First-principles data

monoclinic Li2IrO4 (space group P2/c)
functional: r²SCAN
volume: 10.4 Å³ per atom

monoclinic strontium magnesium tungstate (space group C2/m)
functional: r²SCAN
density: 6.43 g/cm³
energy above competing phases: -55 meV/atom
cohesive energy: 6.05 eV/atom

trigonal Pb3Mg3(TeO6)(PO4)2 (space group P321)
functional: r²SCAN+rVV10
magnetic moment: 0.00 μB per atom

trigonal Ti2Cd4O (space group P-3m1)
functional: r²SCAN
shear modulus: 35 GPa
Young's modulus: 91 GPa

rhombohedral LaCo12B6 (space group R-3m)
functional: r²SCAN
magnetic moment: 0.50 μB per atom
expt.: saturation moment per atom = 0.285 μB (4 K, at 2 T)

orthorhombic SiH2F2 (space group Fmm2)
functional: optB86b-vdW
formation energy: -1.59 eV per atom

trigonal Ba2ZnF6 (space group P-3m1)
functional: GGA-PBE
formation energy: -3.33 eV per atom

TlFeO2 (space group Ima2)
functional: r²SCAN+U
magnetic moment: 0.00 μB per atom

orthorhombic Pb4SeBr6 (space group Imm2)
functional: HSE
calculated band gap: 2.73 eV
expt.: optical gap = 1.6 eV (single crystal, 298 K, approximate value, reflectance)

hexagonal YMg3N3 (space group P63/mmc)
functional: r²SCAN
density: 3.68 g/cm³
energy above competing phases: 51 meV/atom
cohesive energy: 4.54 eV/atom

rhombohedral lithium orthosilicate (space group R3m)
functional: HSE
magnetic moment: 0.00 μB per atom

hexagonal BaHfCl6 (space group P63/m)
functional: HSE
calculated least direct gap: 5.41 eV

monoclinic NaBaBO3 (space group C2/m)
functional: AFQMC on cohesion (with the RPA's size correction)
cohesive energy by AFQMC: 5.64 eV per atom
share of the cohesive energy that comes from correlation: 30 %

tetragonal BaYCuCoO5 (space group P4mm)
functional: r²SCAN
magnetic moment: 0.00 μB per atom

orthorhombic lithium manganese(III) oxide (space group Pmmn), element: Li
functional: r²SCAN+U
energy above rivals once emptied of Li: 193 meV per atom

rock-salt cadmium telluride (space group Fm-3m)
functional: r²SCAN
magnetic moment: 0.00 μB per atom

Ti10Al9 (space group I4/mmm)
functional: r²SCAN
magnetic moment: 0.00 μB per atom

Y2CF2 (space group P-3m1)
functional: r²SCAN+rVV10
density: 5.19 g/cm³
energy above competing phases: -106 meV/atom
cohesive energy: 6.38 eV/atom

TaCoNi (space group Imma), no spin
functional: r²SCAN
shear modulus: 129 GPa
Young's modulus: 331 GPa

tetragonal La2PdPtGe6 (space group P4mm)
functional: PBEsol with the coupling to phonons
Sommerfeld coefficient γ: 7.52 mJ/(mol K²)

rhombohedral LiBa5Nb4O15 (space group R-3m)
functional: r²SCAN
remark: the magnetic order is undecided
largest atomic moment: 0.21 μB
magnetisation: 0.03 T
size of the spin polarisation at Fermi level: 66 %

CaPd2P2 (space group I4/mmm)
functional: r²SCAN
shear modulus: 51 GPa
Young's modulus: 135 GPa

simmonsite Na2LiAlF6
functional: PBE0
magnetic moment: 0.00 μB per atom

orthorhombic boron arsenate (space group C2221)
functional: HSE
formation energy: -1.74 eV per atom

monoclinic InTaOBr4 (space group C2)
functional: HSE06+D3
formation energy: -1.29 eV per atom

monoclinic Mn2O3(OH) (space group P21)
functional: r²SCAN+U
spin polarisation of a current along its best direction: 0.0 %
largest altermagnetic splitting: 0.00 eV
mean altermagnetic splitting: 0.000 eV
lead of the best altermagnetic order over the best other: -47.2 meV per magnetic atom

orthorhombic SrNiO2 (space group Cmcm)
functional: r²SCAN
density: 5.36 g/cm³
cohesive energy: 5.08 eV/atom

tetragonal CoPt2 (space group I4/mcm)
functional: GGA-PBE
volume: 14.6 Å³ per atom

double perovskite lanthanum nickel manganite (space group P21/c), transition: Curie
functional: r²SCAN+U linear response
magnon bandwidth by linear response: 197 meV

RbAuS (space group P21/m)
functional: r²SCAN+rVV10
formation energy: -0.83 eV per atom

triclinic BeNiF5 (space group P1)
functional: r²SCAN+U
density: 3.79 g/cm³
energy above competing phases: 50 meV/atom

Sr2CrOsO6 (space group Fm-3m)
functional: r²SCAN
calculated least direct gap: 1.58 eV